With binary-encounter-Bethe (BEB) theory on G0W0 levels//ωB97X-D3(BJ), we obtain for gaseous GeF2(OH) (name: difluoro(hydroxo)germanium) (remark: not checked against measurements) a ⟨σ_ion v⟩ for Maxwellian electrons at kT_e = 2 eV of 5.5e-17 m³/s, a ⟨σ_ion v⟩ for Maxwellian electrons at kT_e = 3 eV of 6.2e-16 m³/s, a ⟨σ_ion v⟩ for Maxwellian electrons at kT_e = 5 eV of 5.4e-15 m³/s and a ⟨σ_ion v⟩ for Maxwellian electrons at kT_e = 10 eV of 3.6e-14 m³/s.